Q: What does WC give for Sc3AlInN5 (space group #8) (remark: doubtful: it includes the strain energy of another functional's geometry)?
A: The mixing enthalpy with respect to C2/m Sc3In2N5 and C2/m Sc3Al2N5 is 24.41 meV atom⁻¹.